Simulation summary

Compound  Space group  Functional  Remark  Magnetic moment per atom [μB/atom]
Ga₂₃Ru₈Mg  C2/m, monoclinic  r2SCAN  -  0.0
Bi₂Cs₄O₅  P2₁/m, monoclinic  r²SCAN+rVV10  -  0.0
Ta₇Sc₄CuO₂₄  P2, monoclinic  HSE06  -  0.0
ThY₆CaC₁₀  P2/m, monoclinic  r2SCAN  -  0.0
BiSb₃O₆  P4₃32, cubic  r²SCAN+rVV10  -  0.0
Ca₂Cs₅As₂  I4/mmm, tetragonal  r²SCAN+rVV10  the magnetic order is undecided  0.1
Na3LiZr2O6  C2/m  r2SCAN  -  0.0
Pb4Re6O19  I23  r2SCAN  -  0.0
Ti19S20  Cm  r2SCAN  the magnetic order is undecided  0.0
RuZrB  Pmma, orthorhombic  r2SCAN  -  0.0
Pt₉Rh₇Ta₄  P4/mmm, tetragonal  r2SCAN  the magnetic order is undecided  0.0
Bi₂Zr  Pnma, orthorhombic  r²SCAN+rVV10  -  0.0
Fe₁₆CaGe₇O₃₂  Cm, monoclinic  r²SCAN+U  the magnetic order is undecided  0.0
AlAg₂Zr₃  P4/mmm, tetragonal  r2SCAN  -  0.0
RuZn₅Hg₁₁NaO₁₈  P1, triclinic  r2SCAN  the magnetic order is undecided  0.0
HfSi₂N₄  P3̄m1, trigonal  HSE06  -  0.0
NiFeAs₄  P2/m, monoclinic  r2SCAN  -  0.0
W3FeRu2C  Fd-3m  r2SCAN  -  0.4
Ga₃Zr₅  P6₃/mcm, hexagonal  r2SCAN  -  0.1
RbLiScHfO3N  Pmma  r²SCAN+rVV10  -  0.0
Tl₃Au₅CuAs₄P₂  P2₁/m, monoclinic  r2SCAN  -  0.0
Eu3FeO6  Cmc21  r²SCAN+U  -  1.3
Mo₄NiS₈  P6₃mc, hexagonal  r2SCAN  -  0.0
Hf₂KGeTe₂  P6₃/mmc, hexagonal  r²SCAN+rVV10  -  0.0
KNb2O4  Pmmn  PBEsol  -  0.0
Be₂VC₂  P3̄m1, trigonal  r2SCAN  -  0.0
Sn₂Hf₁₁N₁₀  P6̄m2, hexagonal  r2SCAN  -  0.0
HfSiTe₄  Cmc2₁, orthorhombic  vdW-DF-cx  -  0.0
AlNaSe₂  Pna2₁, orthorhombic  r2SCAN  -  0.0
MgCs₄O₃  P1̄, triclinic  r²SCAN+rVV10  -  0.0
SrH₂S₄  P2₁/c, monoclinic  rev-vdW-DF2  -  0.0
Ru₂CoSc₂Si  Cmcm, orthorhombic  PBEsol  -  0.0